DFT results

According to rev-vdW-DF2, the elementary step Ta(CH3O)2(NH3)(ad) → Ta(CH3O)2(ad) + NH3(ad) on ε-TaN(10-11) terminated by N atoms (remark: the barrier may be too low, as DFT didn't follow the whole path) has a length of the breaking Ta-N bond in the transition state of 2.86 Å, a magnitude of the imaginary frequency at the transition state in the rigid-slab approximation of 133 cm^-1, a q_Bader(ads) at the TS of 0.59 e and a ZPE(TS) − ZPE(reactant state) of -0.03 eV.